Computed values

a Ga vacancy with added H near the interface of amorphous Al$_{2}$O$_{3}$ on amorphous InGa$_{3}$Zn$_{2}$O$_{8}$ (2.2 angstroms inside the InGa$_{3}$Zn$_{2}$O$_{8}$ (amorphous) from interface 1) was studied in HSE06 hybrid DFT (remark: one site in one model; includes a wider rearrangement of the stack; not checked against measurements), where its binding energy (positive if bound) relative to interstitial H 5.5 Å into the amorphous InGa$_{3}$Zn$_{2}$O$_{8}$, Fermi level at mid-gap of amorphous InGa$_{3}$Zn$_{2}$O$_{8}$ equals 0.24 eV.